1. Hg3Te2Br2 (space group I213): r2SCAN+rVV10 E_f -0.41 eV atom⁻¹